First-principles data

r2SCAN predicts that Zn3Mn3O8(20-1) (C2/m) (Zn-terminated, with O beneath, from the bulk band edges) has an IP of 5.3 eV.

r2SCAN+rVV10 gives Cd3TeSe2(100) (Fdd2) (Cd-terminated, with CdTeSe2 beneath, from the bulk band edges) an IP of 5.8 eV.

r2SCAN gives Sr6CaSn(BO3)6(10-11) (R-3) (Sr-terminated, with 2 O beneath, from the bulk band edges) an IP of 4.9 eV.

r2SCAN gives CuInSiS4(112) (I-4) (S-terminated, with CuInSi beneath, from the bulk band edges) an IP of 6.0 eV.

r2SCAN+rVV10 gives AgBSe2(01-1) (P-1) (Se-terminated, with B and Ag beneath, from the bulk band edges) an IP of 5.7 eV.

r2SCAN predicts that double perovskite La2ZnIrO6(11-3) (O-terminated, with 3 O beneath, from the bulk band edges) has an IP of 4.8 eV.

r2SCAN predicts that the (001) surface of YSc3O6 (P21/m) (ending in O over ScO, from the bulk band edges) has an IP of 5.8 eV.

r2SCAN gives ordered Ga0.5Al0.5F3(10-14) (R-3) (terminated by 2 F, with GaAlF2 beneath, from the bulk band edges) an IP of 12.7 eV.

HSE06 predicts that orthorhombic magnesium silicon nitride(010) (Pna21) (N-terminated, with MgSi beneath, from the bulk band edges) has an IP of 6.4 eV.

HSE06 predicts that the (100) facet of Ag2VO(P2O7) (P21/c) (terminated by O (out of AgO), with Ag (out of AgO) and OP beneath, from the bulk band edges) has an IP of 7.9 eV.

r2SCAN gives Zr2Pt2GaBi(001) (I-42d) (terminated by 2 Pt, with Zr2GaBi beneath, from the bulk band edges) an IP of 4.9 eV.

r2SCAN+rVV10 gives RbNb4Br11(001) (Pmma) (terminated by a half-occupied layer of Rb, with Br beneath, from the bulk band edges) an IP of 4.4 eV.